{"compound": "Na2ZnSiSe4", "space_group": "I-42m", "method": "r²SCAN", "density [g/cm³]": 4.16, "cohesive energy [eV/atom]": 3.24}